Relaxed structures from a DFT study of interstitial Cu at the perfect screw dislocation in CdTe (F-43m)

They can include metastable forms and reference structures, such as a clean host or a free molecule. Learned potentials proposed many of the starting structures, and made any amorphous part.

The defect in the dipole's cell (Cd288CuTe288, charge +1), relaxed in r2SCAN:
577
Lattice="24.4714 -22.6404 2.3182 23.7863 22.6404 -2.3204 0 0 18.5481" pbc="T T T"
Cd 16.935 11.728 -0.855
Cd 33.022 11.864 -0.905
Cd 30.333 8.073 -0.767
Te 16.935 14.567 -0.816
Te 22.31 10.81 -0.674
Te 30.35 10.906 -0.721
Te 27.67 7.101 -0.643
Cd 22.298 7.973 -0.647
Cd 24.977 11.779 -0.631
Cd 19.605 15.509 -0.573
Te 24.976 14.614 -0.505
Cd 27.642 15.588 -0.541
Te 19.545 18.339 -0.296
Te 27.593 18.417 -0.274
Cd 22.209 19.312 -0.21
Te 2.29 -0.476 0.202
Cd 45.152 0.411 0.283
Cd 4.945 0.511 0.263
Cd 30.566 -3.266 0.365
Te 42.476 -0.566 0.37
Cd 14.465 -3.306 0.484
Te 10.311 -0.439 0.494
Te 4.898 3.336 0.54
Te 36.028 -4.138 0.646
Cd 7.564 4.288 0.746
Cd 39.804 4.21 0.802
Te 7.563 7.122 0.804
Cd 36.037 -6.998 0.922
Te 39.734 7.044 0.971
Te 37.033 3.465 1.132
Cd 10.248 8.021 1.082
Cd 12.914 11.805 1.134
Te 12.946 3.245 1.293
Te 15.606 7.019 1.342
Cd 34.335 8.103 1.299
Cd 11.92 -6.96 1.398
Cd 12.93 0.41 1.4
Te 34.357 10.93 1.406
Cd 15.628 4.178 1.537
Cd 18.285 7.944 1.544
Te 18.292 10.782 1.463
Te 9.246 -7.94 1.598
Te 31.674 7.148 1.553
Cd 20.961 11.737 1.638
Cd 28.996 11.831 1.611
Te 11.94 -4.127 1.716
Cd 38.578 -3.318 1.734
Cd 36.617 0.826 1.748
Te 20.99 3.247 1.745
Cd 31.648 4.322 1.658
Te 23.652 7.053 1.678
Cd 26.318 8.025 1.678
Te 26.328 10.861 1.684
Te 20.961 14.573 1.734
Te 29.002 3.335 1.81
Cd 23.653 4.219 1.821
Te 28.997 14.666 1.763
Cd 23.628 15.541 1.821
Te 18.357 -0.565 1.865
Cd 6.467 -3.234 1.954
Te 34.197 -0.489 1.951
Cd 21.015 0.415 2.001
Te 26.366 -0.483 2.121
Cd 29.005 0.512 2.103
Te 23.579 18.371 2.077
Cd 26.24 19.353 2.067
Te 23.885 -4.27 2.507
Cd 18.533 -3.348 2.53
Cd 0.929 0.466 2.534
Cd 26.543 -3.295 2.55
Te 46.524 -0.519 2.566
Te 6.3 -0.445 2.557
Te 31.924 -4.205 2.732
Cd 41.084 0.383 2.738
Cd 24.005 -18.422 2.821
Cd 23.948 -7.096 2.789
Te 15.878 -4.296 2.81
Cd 8.944 0.535 2.816
Te 21.333 -19.397 2.888
Te 26.662 -11.784 2.949
Te 21.284 -8.06 2.857
Te 29.322 -7.99 2.871
Cd 34.584 -3.259 2.885
Te 23.991 -15.588 2.956
Cd 26.663 -14.621 2.969
Cd 21.299 -10.892 2.978
Cd 29.334 -10.828 3.034
Cd 31.996 -7.05 3.019
Cd 18.634 -14.668 3.081
Te 18.624 -11.836 3.143
Cd 15.926 -7.113 3.105
Te 38.445 -0.68 3.127
Te 41.091 3.213 3.086
Te 8.922 3.356 3.074
Te 34.711 -11.775 3.253
Te 37.383 -7.988 3.275
Cd 38.402 8.026 3.322
Te 11.59 7.054 3.424
Cd 13.257 -10.8 3.504
Cd 35.656 4.36 3.52
Te 14.256 10.827 3.475
Cd 11.596 4.211 3.577
Te 35.697 7.168 3.594
Cd 14.267 7.985 3.637
Te 13.256 -7.964 3.676
Cd 40.052 -7.116 3.801
Te 14.316 -0.657 3.847
Cd 16.942 11.713 3.765
Cd 33.017 11.875 3.752
Te 16.955 14.549 3.78
Cd 7.884 -7.018 3.944
Te 16.96 3.205 3.883
Te 19.63 7.008 3.877
Cd 30.326 8.081 3.885
Te 30.345 10.914 3.924
Te 40.009 -4.279 4.037
Te 33.021 3.37 3.95
Cd 19.628 4.169 4.043
Te 27.664 7.105 4.001
Cd 22.296 7.975 3.988
Te 22.306 10.813 3.961
Cd 24.974 11.782 4.006
Cd 16.959 0.358 4.136
Cd 27.659 4.273 4.128
Te 24.972 14.618 4.134
Cd 19.618 15.504 4.052
Cd 27.639 15.59 4.098
Te 7.827 -4.182 4.239
Cd 10.473 -3.177 4.164
Te 25.002 3.293 4.156
Cd 32.94 0.551 4.288
Te 19.589 18.333 4.315
Cd 42.678 -3.348 4.354
Te 22.376 -0.517 4.354
Te 30.328 -0.462 4.448
Cd 25.028 0.466 4.423
Te 27.589 18.42 4.367
Cd 22.247 19.311 4.413
Cd 22.537 -3.326 4.809
Te 2.309 -0.475 4.814
Te 19.881 -4.3 4.865
Te 27.899 -4.235 4.896
Cd 45.155 0.421 4.908
Cd 4.962 0.513 4.89
Cd 30.556 -3.258 5.015
Te 42.487 -0.562 5
Te 25.354 -19.348 5.129
Te 25.296 -8.028 5.119
Cd 14.464 -3.305 5.122
Te 10.31 -0.439 5.132
Cd 19.987 -18.458 5.226
Cd 28.021 -18.375 5.18
Cd 19.941 -7.122 5.173
Cd 27.963 -7.066 5.172
Te 4.901 3.336 5.175
Te 28.013 -15.541 5.29
Cd 22.642 -14.662 5.28
Te 22.641 -11.826 5.294
Cd 25.311 -10.862 5.262
Te 36.064 -4.162 5.264
Te 19.967 -15.623 5.385
Cd 30.686 -14.587 5.429
Te 30.69 -11.749 5.366
Te 17.274 -8.062 5.415
Te 33.37 -7.971 5.36
Cd 39.746 4.2 5.433
Cd 7.567 4.287 5.382
Te 7.563 7.12 5.44
Cd 17.282 -10.892 5.474
Cd 33.371 -10.817 5.549
Cd 36.045 -7.013 5.56
Cd 37.043 0.422 5.636
Te 39.73 7.034 5.611
Te 37.061 3.26 5.711
Cd 10.248 8.014 5.719
Te 14.597 -11.781 5.793
Cd 12.915 11.786 5.77
Te 12.945 3.245 5.929
Cd 34.344 8.087 5.946
Cd 11.921 -6.958 6.039
Cd 12.929 0.41 6.037
Te 15.605 7.018 5.98
Te 34.359 10.915 6.048
Te 18.288 10.782 6.098
Te 9.244 -7.931 6.244
Cd 15.627 4.177 6.174
Te 31.677 7.14 6.19
Cd 18.284 7.945 6.179
Cd 31.666 4.311 6.277
Te 23.646 7.058 6.317
Cd 26.31 8.031 6.319
Te 26.321 10.866 6.324
Cd 20.957 11.738 6.275
Cd 28.989 11.836 6.254
Te 11.939 -4.125 6.356
Cd 38.616 -3.284 6.369
Te 20.985 3.249 6.383
Te 20.956 14.574 6.374
Te 28.991 14.67 6.404
Te 18.352 -0.566 6.504
Te 34.426 -0.448 6.522
Te 29.012 3.337 6.45
Cd 23.647 4.224 6.461
Cd 23.622 15.544 6.461
Cd 6.465 -3.233 6.593
Cd 21.008 0.418 6.642
Te 23.576 18.374 6.725
Cd 26.237 19.357 6.709
Te 26.379 -0.479 6.766
Cd 29.021 0.514 6.756
Te 23.887 -4.268 7.147
Cd 18.531 -3.349 7.168
Cd 26.545 -3.293 7.191
Te 46.585 -0.515 7.156
Te 6.297 -0.444 7.195
Cd 0.98 0.477 7.151
Cd 23.949 -7.095 7.427
Te 15.877 -4.298 7.448
Te 31.945 -4.202 7.359
Cd 41.096 0.362 7.368
Te 21.333 -19.391 7.525
Cd 24.005 -18.419 7.459
Te 21.284 -8.062 7.494
Te 29.329 -7.986 7.506
Cd 34.591 -3.208 7.45
Cd 8.942 0.533 7.455
Te 23.991 -15.585 7.593
Cd 26.663 -14.618 7.605
Te 26.664 -11.781 7.586
Cd 21.296 -10.894 7.615
Cd 18.629 -14.677 7.72
Cd 29.336 -10.824 7.67
Cd 15.925 -7.116 7.742
Cd 32.005 -7.046 7.652
Te 38.471 -0.685 7.747
Te 41.089 3.204 7.706
Te 8.921 3.355 7.711
Te 18.622 -11.843 7.78
Te 34.709 -11.783 7.889
Te 37.39 -8.011 7.91
Cd 38.392 8.011 7.955
Cd 13.256 -10.804 8.143
Cd 35.707 4.236 8.071
Te 11.589 7.051 8.062
Te 14.254 10.822 8.119
Cd 11.595 4.209 8.214
Te 35.714 7.072 8.201
Te 13.255 -7.968 8.314
Cd 14.266 7.981 8.277
Cd 40.078 -7.201 8.414
Cd 16.943 11.697 8.411
Cd 33.018 11.869 8.387
Te 16.951 14.532 8.436
Te 14.312 -0.658 8.485
Te 16.956 3.206 8.522
Te 19.624 7.011 8.517
Cd 30.326 8.077 8.517
Cd 7.878 -7.014 8.588
Te 40.109 -4.372 8.582
Te 33.045 3.351 8.567
Te 27.663 7.108 8.637
Cd 22.291 7.979 8.628
Te 22.299 10.817 8.601
Te 30.345 10.91 8.559
Cd 24.967 11.786 8.646
Cd 19.624 4.173 8.681
Cd 19.612 15.494 8.697
Cd 27.631 15.594 8.739
Cd 10.469 -3.177 8.803
Cd 16.954 0.359 8.774
Cd 33.059 0.528 8.839
Te 25.002 3.296 8.791
Cd 27.659 4.276 8.759
Te 24.964 14.622 8.776
Te 7.821 -4.178 8.881
Cd 42.741 -3.37 8.976
Te 22.377 -0.516 8.991
Te 19.582 18.324 8.976
Te 27.581 18.423 9.012
Te 30.418 -0.454 9.06
Cd 25.029 0.467 9.06
Cd 22.238 19.314 9.061
Cd 22.537 -3.325 9.447
Te 19.88 -4.301 9.502
Te 27.918 -4.226 9.53
Te 42.643 -0.567 9.537
Te 2.307 -0.471 9.459
Cd 45.284 0.448 9.502
Cd 4.96 0.513 9.531
Cd 30.58 -3.253 9.642
Te 25.364 -19.34 9.763
Cd 28.03 -18.369 9.815
Te 25.303 -8.022 9.755
Cd 19.94 -7.124 9.809
Cd 27.97 -7.058 9.806
Cd 14.462 -3.307 9.758
Te 10.306 -0.439 9.773
Te 4.903 3.337 9.812
Cd 19.978 -18.462 9.863
Te 28.017 -15.536 9.925
Cd 22.642 -14.659 9.917
Te 22.643 -11.823 9.931
Cd 25.313 -10.858 9.898
Te 36.09 -4.175 9.857
Te 19.968 -15.625 10.023
Te 30.691 -11.747 10.002
Te 33.371 -7.976 9.993
Cd 7.568 4.287 10.019
Cd 30.69 -14.585 10.065
Cd 17.278 -10.899 10.109
Te 17.273 -8.068 10.052
Cd 39.778 4.198 10.056
Te 7.563 7.12 10.078
Cd 33.372 -10.821 10.185
Cd 36.045 -7.013 10.181
Cd 36.976 0.47 10.183
Te 39.735 7.031 10.246
Te 14.594 -11.795 10.43
Te 37.078 3.28 10.361
Cd 10.248 8.014 10.357
Cd 12.909 11.791 10.409
Cd 34.365 8.049 10.536
Te 12.944 3.244 10.568
Te 15.603 7.018 10.621
Cd 11.919 -6.96 10.675
Cd 12.925 0.409 10.676
Te 34.365 10.884 10.669
Cd 15.626 4.178 10.814
Te 31.688 7.129 10.815
Cd 18.282 7.946 10.823
Te 18.283 10.783 10.751
Te 9.243 -7.937 10.88
Cd 38.729 -3.469 10.871
Cd 31.672 4.301 10.88
Cd 20.953 11.738 10.919
Cd 28.988 11.834 10.888
Te 11.937 -4.127 10.993
Te 20.983 3.25 11.019
Te 23.644 7.059 10.953
Cd 26.309 8.031 10.955
Te 26.32 10.866 10.96
Te 20.948 14.574 11.022
Te 28.99 14.669 11.039
Te 18.35 -0.567 11.14
Te 29.019 3.331 11.074
Cd 23.645 4.225 11.094
Cd 23.614 15.546 11.104
Cd 6.457 -3.231 11.235
Te 34.452 -0.464 11.162
Cd 21.006 0.419 11.276
Cd 29.054 0.505 11.349
Te 26.404 -0.477 11.389
Te 23.561 18.376 11.376
Cd 26.224 19.356 11.354
Te 23.895 -4.265 11.781
Cd 18.529 -3.35 11.804
Cd 26.554 -3.29 11.822
Te 46.579 -0.513 11.818
Te 6.29 -0.442 11.84
Cd 0.977 0.474 11.803
Te 38.776 -0.802 11.918
Cd 41.355 0.391 11.885
Te 31.971 -4.197 11.988
Cd 24.02 -18.404 12.094
Te 21.287 -8.059 12.131
Te 29.333 -7.98 12.141
Cd 23.952 -7.092 12.062
Te 15.875 -4.3 12.084
Cd 34.637 -3.237 12.056
Cd 8.937 0.533 12.096
Te 21.351 -19.375 12.158
Te 24 -15.573 12.228
Cd 26.671 -14.61 12.242
Te 26.668 -11.774 12.222
Cd 21.298 -10.891 12.251
Cd 29.34 -10.818 12.306
Cd 32.009 -7.041 12.283
Te 41.109 3.203 12.339
Cd 18.631 -14.673 12.354
Te 18.624 -11.84 12.417
Cd 15.923 -7.119 12.377
Te 8.92 3.356 12.35
Te 34.706 -11.784 12.527
Te 37.379 -8.006 12.549
Cd 38.395 8.014 12.584
Cd 35.672 4.251 12.683
Te 11.588 7.053 12.701
Cd 13.253 -10.81 12.776
Te 35.712 7.085 12.831
Te 14.25 10.829 12.758
Te 13.254 -7.974 12.948
Cd 11.594 4.21 12.853
Cd 14.264 7.987 12.916
Cd 33.023 11.859 13.004
Cd 40.073 -7.233 13.079
Te 14.312 -0.659 13.122
Cd 30.333 8.071 13.139
Cd 16.938 11.703 13.064
Te 16.939 14.539 13.111
Cd 7.878 -7.014 13.222
Te 16.957 3.205 13.16
Te 33.029 3.363 13.202
Te 19.625 7.01 13.157
Te 22.302 10.814 13.24
Te 30.349 10.904 13.188
Te 40.076 -4.405 13.256
Cd 19.625 4.172 13.319
Te 27.668 7.103 13.267
Cd 22.292 7.977 13.266
Cd 24.969 11.784 13.284
Cd 19.603 15.498 13.344
Cd 10.469 -3.177 13.439
Cd 16.955 0.358 13.411
Cd 33.039 0.55 13.429
Te 25.004 3.294 13.421
Cd 27.661 4.271 13.382
Te 24.966 14.619 13.411
Cd 27.633 15.591 13.374
Te 7.821 -4.179 13.517
Cd 42.704 -3.389 13.627
Te 22.381 -0.516 13.62
Te 19.547 18.329 13.636
Te 27.583 18.421 13.647
Te 30.412 -0.459 13.682
Cd 25.035 0.465 13.677
Cd 22.209 19.312 13.71
Te 19.882 -4.3 14.137
Cd 22.539 -3.325 14.08
Te 2.294 -0.472 14.115
Te 27.924 -4.225 14.164
Te 42.596 -0.58 14.222
Cd 45.252 0.428 14.17
Cd 4.949 0.512 14.176
Cd 30.588 -3.259 14.266
Te 25.366 -19.34 14.4
Te 25.305 -8.019 14.391
Cd 19.94 -7.123 14.445
Cd 27.973 -7.058 14.442
Cd 14.463 -3.307 14.394
Cu 38.603 -0.863 14.353
Te 10.306 -0.439 14.41
Cd 19.994 -18.447 14.5
Cd 28.031 -18.369 14.453
Cd 25.317 -10.854 14.535
Te 36.049 -4.158 14.523
Te 4.9 3.337 14.451
Te 28.018 -15.535 14.563
Cd 22.651 -14.653 14.554
Te 22.646 -11.818 14.568
Te 30.69 -11.746 14.639
Te 33.362 -7.973 14.632
Te 19.976 -15.614 14.658
Cd 30.69 -14.584 14.702
Cd 17.278 -10.896 14.745
Te 17.273 -8.066 14.688
Cd 39.817 4.208 14.703
Cd 7.566 4.289 14.657
Te 7.564 7.123 14.715
Cd 33.371 -10.818 14.823
Cd 36.033 -7.007 14.82
Te 39.739 7.042 14.879
Cd 10.248 8.02 14.995
Cd 12.909 11.807 15.047
Te 14.594 -11.792 15.066
Te 37.041 3.472 15.064
Te 12.944 3.244 15.206
Cd 34.356 8.068 15.162
Cd 11.92 -6.962 15.308
Cd 12.926 0.409 15.313
Te 15.604 7.02 15.258
Te 34.362 10.901 15.301
Te 31.685 7.136 15.449
Te 18.287 10.783 15.394
Te 9.246 -7.945 15.508
Cd 38.674 -3.472 15.541
Cd 15.626 4.178 15.451
Cd 31.654 4.31 15.526
Cd 18.283 7.946 15.463
Cd 28.995 11.829 15.52
Te 11.939 -4.129 15.627
Cd 36.66 0.802 15.557
Te 23.651 7.054 15.588
Cd 26.316 8.025 15.588
Te 26.327 10.86 15.593
Cd 20.957 11.737 15.557
Te 20.988 3.247 15.654
Te 29.008 3.33 15.707
Cd 23.651 4.22 15.729
Te 20.952 14.574 15.659
Te 28.997 14.664 15.671
Cd 23.618 15.543 15.74
Te 18.355 -0.566 15.775
Cd 6.458 -3.232 15.871
Te 34.24 -0.485 15.874
Cd 21.013 0.416 15.909
Te 26.389 -0.481 16.016
Cd 29.035 0.505 15.966
Te 23.561 18.372 16.008
Cd 26.224 19.354 15.988
Te 23.893 -4.266 16.416
Cd 18.531 -3.349 16.44
Cd 26.553 -3.294 16.455
Te 46.538 -0.518 16.493
Te 6.29 -0.443 16.478
Cd 0.943 0.466 16.454
Te 31.948 -4.2 16.634
Cd 41.248 0.388 16.559
Cd 24.018 -18.411 16.73
Cd 23.952 -7.093 16.699
Te 15.877 -4.298 16.72
Cd 8.936 0.535 16.732
Te 21.348 -19.387 16.794
Te 21.287 -8.057 16.767
Te 29.326 -7.985 16.781
Cd 34.617 -3.262 16.757
Te 38.627 -0.767 16.798
Te 23.998 -15.579 16.866
Cd 26.669 -14.614 16.88
Te 26.666 -11.778 16.859
Cd 21.3 -10.889 16.888
Cd 29.338 -10.823 16.945
Cd 32.001 -7.046 16.926
Cd 18.637 -14.664 16.99
Cd 15.924 -7.116 17.014
Te 41.107 3.206 16.988
Te 8.92 3.357 16.987
Te 18.625 -11.833 17.054
Te 34.708 -11.776 17.165
Te 37.371 -7.987 17.189
Cd 38.406 8.027 17.224
Te 11.589 7.056 17.337
Cd 13.254 -10.805 17.411
Cd 35.606 4.38 17.398
Te 14.253 10.835 17.39
Cd 11.594 4.213 17.489
Te 35.693 7.184 17.497
Te 13.255 -7.969 17.585
Cd 14.266 7.991 17.55
Cd 40.048 -7.154 17.727
Te 14.316 -0.658 17.758
Te 16.96 3.204 17.795
Te 19.632 7.005 17.791
Cd 7.884 -7.019 17.852
Te 32.995 3.39 17.86
Te 39.988 -4.317 17.956
Cd 16.959 0.358 18.047
Cd 19.629 4.166 17.955
Cd 27.663 4.269 18.026
Te 7.828 -4.183 18.148
Cd 10.474 -3.177 18.073
Cd 32.905 0.584 18.145
Te 25.005 3.292 18.06
Cd 42.65 -3.363 18.273
Te 22.381 -0.517 18.257
Te 30.315 -0.468 18.341
Cd 25.036 0.463 18.315
Cd 22.539 -3.325 18.716
Te 19.882 -4.299 18.774
Te 27.905 -4.234 18.804
Te 25.358 -19.346 19.039
Te 25.298 -8.026 19.029
Cd 20 -18.451 19.135
Cd 28.024 -18.373 19.091
Cd 19.942 -7.121 19.083
Cd 27.965 -7.065 19.082
Te 28.016 -15.539 19.201
Cd 22.648 -14.658 19.191
Te 22.643 -11.823 19.205
Cd 25.314 -10.86 19.173
Te 19.971 -15.618 19.295
Cd 30.688 -14.585 19.34
Te 30.691 -11.746 19.277
Te 17.274 -8.059 19.325
Te 33.365 -7.965 19.273
Cd 17.282 -10.889 19.384
Cd 33.371 -10.812 19.461
Te 14.597 -11.78 19.703
